First-principles data

crystal; symmetry; case; theory; result
8H-silicon carbide; -; uniaxial strain ε = +1.5% along [1-100]; LDA; "ΔE vs. the undeformed cell 3.009 meV/atom; uniaxial stress (tension positive) 7.035 GPa"
RuCuGa2; P4/mmm; -; vdW-DF2; electronic density of states near the Fermi level (within about 0.2 eV) 0.495 states/eV per atom